Simulation summary

* InGaSe2 (indium gallium selenide) (No. 6), two-dimensional (2D) nanosheet, 1 monolayer: PBE+D3(BJ) E_f -0.44 eV/atom